Task: estimate the derived from AMSET without the carriers' screening of phonons (r2SCAN's bands fitted to HSE06's, with spin-orbit coupling), and from the phonons' Boltzmann equation (r2SCAN) result for InSbTe [Pnma] (temperature: 300).
Answer: peak figure of merit with electrons at 600 K for the lattice scaled from 300 K 0.41

Q: What does derived from AMSET without the carriers' screening of phonons (r2SCAN's bands fitted to HSE06's, with spin-orbit coupling), and from the phonons' Boltzmann equation (r2SCAN) give for tetragonal Cu4CdZnSn2S8 [P-42m, #111]?
A: The peak figure of merit with electrons at 600 K for the lattice scaled from 300 K is 0.14.